Computed values

r2SCAN predicts that Be1 La2 O4 [P2_1/c, No. 14] has a magnetic moment of 0.00 μB per atom.
r2SCAN+rVV10 predicts that As1 Au1 K2 S4 [P2_1/m, No. 11] has a formation energy of -0.75 eV per atom.
r2SCAN+U predicts that Bi2Fe4O9 [Pbam] has a shear modulus of 45 GPa and a Young's modulus of 116 GPa.
TASK gives As1 Mo1 Nb1 O10 Zr1 [P4_2, No. 77] a calculated band gap of 2.00 eV.
vdW-DF3-opt2 predicts that Nb1 S4 Te1 [P2_1/c, No. 14] has a density of 4.19 g/cm³, an energy above competing phases of 59 meV/atom and a states at Fermi level of 0.16 per eV per atom.
HSE06 gives F1 Li3 Po1 [Pm-3m, No. 221] a magnetic moment of 0.00 μB per atom.
HSE06 predicts that Al1 Cu1 N4 Si2 [Pc, No. 7] has a calculated band gap of 3.90 eV.
r2SCAN+U gives Ge1 Mn1 O6 Sn1 [P312, No. 149] a volume of 10.1 Å³ per atom.
r2SCAN gives Li2CuBi [F-43m] a bulk modulus of 49 GPa.
HSE06 predicts that Cs3 F16 O2 P3 [P-1, No. 2] has a calculated band gap of 6.63 eV.
r2SCAN gives the (111) surface of Mg2CoGaGe2 [P-4m2] (no spin) a surface energy of 0.74 J/m².
derived from AMSET without the carriers' screening of phonons (r2SCAN's bands fitted to HSE06's, with spin-orbit coupling), and from the phonons' Boltzmann equation (r2SCAN+rVV10) predicts that In1 Se2 Tl1 [I4/mcm, No. 140] has a peak figure of merit with electrons at 300 K for the calculated lattice of 0.07.
r2SCAN predicts that the (001) surface plane of orthorhombic Ti3Sn has a work function of 4.15 eV.
r2SCAN gives H1 Sb1 Sr1 Zn1 [R-3m, No. 166] a density of 4.85 g/cm³, an energy above competing phases of 159 meV/atom and a cohesive energy of 2.63 eV/atom.
HSE06 gives Mo1 Po2 [P6_3/mmc, No. 194] a calculated least direct gap of 1.24 eV.
r2SCAN+rVV10 predicts that Ba2 S4 Si1 [Pnma, No. 62] has a formation energy of -1.92 eV per atom.
r2SCAN predicts that ThN2 [Pa-3] has a formation energy of -1.07 eV per atom.
r2SCAN+rVV10 predicts that Au1 Dy1 Se3 Sr1 [Pnma, No. 62] (remark: 4f moments left out) has a magnetic moment of 0.00 μB per atom.
r2SCANh predicts that K1 Rh1 Te2 [R-3m, No. 166] has a calculated least direct gap of 1.42 eV, a calculated band gap with spin-orbit coupling of 0.77 eV and a density of 5.90 g/cm³.
r2SCAN predicts that LaAlO [P4/nmm] has a bulk modulus of 64 GPa.
r2SCAN+rVV10 predicts that the (10-17) surface of Sb4TeSe5 [R3m] has a surface energy of 0.38 J/m².
HSE06 gives Al4 O12 Si3 [I-42d, No. 122] a calculated least direct gap of 7.71 eV, a density of 3.60 g/cm³ and an energy above competing phases of 36 meV/atom.
r2SCAN+rVV10 predicts that Cu1 Ga2 Sb5 Ti10 [Cm, No. 8] has a magnetic moment of 0.00 μB per atom.
HSE06 gives N2 O3 Ti3 [Cmcm, No. 63] a calculated least direct gap of 2.90 eV, a density of 4.03 g/cm³ and an energy above competing phases of 13 meV/atom.
r2SCAN+D4 predicts that Nb2 Zr1 [P-3m1, No. 164] has a magnetic moment of 0.00 μB per atom.
AMSET without the carriers' screening of phonons (r2SCAN's bands fitted to HSE06's, with spin-orbit coupling) predicts that MgCdSb2 [P212121] (temperature: 900, bands: hse06, carriers: holes, doping: 19) has a mobility of holes at 900 K by AMSET of 40 cm²/(V s), a mobility of holes at 900 K by AMSET along the second-best axis of 33 cm²/(V s), a share of polar phonons in the pure crystal's scattering of holes at 900 K of 97 %, a rate at which polar phonons scatter holes in the pure crystal at 900 K of 90.5 per ps, a mobility with 10¹⁹ holes per cm³ at 900 K by AMSET of 37 cm²/(V s) and a conductivity with 10¹⁹ holes per cm³ at 900 K by AMSET of 59 S/cm.
isotropic Eliashberg theory in r2SCAN gives In1 N3 Y3 [P4/mmm, No. 123] (spin-orbit: if heavy) a superconducting temperature by isotropic Eliashberg theory of 3.1 K.
r2SCAN gives Gd3 O12 Y5 [P1, No. 1] (remark: the magnetic order is undecided) a largest atomic moment of 6.85 μB, a magnetisation of 0.27 T and a lead of parallel spins over the best other order of -2 meV per magnetic atom.
r2SCAN gives the (010) surface plane of Al3 Fe2 Zn1 [C2, No. 5] a surface energy of 1.30 J/m².
r2SCAN predicts that CoCrWO6 [P312] has a density of 7.53 g/cm³, an energy above competing phases of 54 meV/atom and a cohesive energy of 5.72 eV/atom.
r2SCAN+rVV10 predicts that the (213) surface plane of Be1 Cu2 Sn1 Te4 [I-4, No. 82] (remark: may be polar) has a surface energy of 0.56 J/m².
Boltzmann equation in the hybrid HSE06 gives Bi1 La2 O12 V3 [C2/c, No. 15] (temperature: 300) a mean width of the phonons, as a share of their frequency, in HSE06 at 300 K of 9.3 %.